Simulation summary

At the r2SCAN level, Ca₃Pb intermetallic (Pm-3m) shows a ρ_calc of 4.24 g cm⁻³, an energy relative to competing phases of 53 meV/atom, a cohesion energy of 2.75 eV atom⁻¹ and a DOS at the Fermi level of 0.07 per eV per atom.

According to HSE06, Sn2SeCl2 (P-3m1) has a calculated direct band gap of 1.50 eV.

At the the Bethe-Salpeter equation (on r2SCAN's bands) level, CaSrNF (F-43m) (gap: G0W0) shows a BSE binding energy of the lowest singlet exciton of 0.389 eV, an energy of the first bright exciton relative to the lowest singlet of 51 meV, a splitting between the lowest singlet and the first non-dark singlet of 51 meV, a total oscillator strength of the first bright excitonic transition of 0.85 per nm³, a first bright exciton's oscillator strength in its most strongly absorbed polarisation of 0.9 per nm³ and an exciton singlet–triplet splitting of 16.5 meV.

At the r2SCAN level, Li₇Cu₄Si₄ (lithium copper silicide) (P-43m) shows a formation energy of -0.23 eV atom⁻¹.

According to r2SCAN, KSbB₂O₆ (P-3) has a net magnetization of 0.00 μB/atom.

At the HSE06 level, CsKPdI₆ (cesium potassium palladium iodide) (F-43m) shows a calculated direct band gap of 0.72 eV.

According to r2SCAN, CsRb2AuO2 (Pnnm) has a volume of 26.7 Å^3/atom.

According to isotropic Eliashberg theory in r2SCAN, Zr4Ni4TlPb3 (P-43m) has a r2SCAN-based critical temperature within the isotropic Migdal–Eliashberg formalism of 0.0 K.